Ru(EtCp)2 adsorbed on Ru(10-15) precovered with 1.2 (EtCp) per nm², periodic surface cell of 1.69 square nanometres | RPBE//rev-vdW-DF2 (remark: the same calculation in rev-vdW-DF2 missed its lab check on clean surfaces; an adsorbate's ring lies on the surface, and has nearly left its metal; an adsorbed state may be short-lived) | adsorption energy (negative if bound) 0.33 eV | change in adsorption energy from the clean surface (positive if weaker) 0.04 eV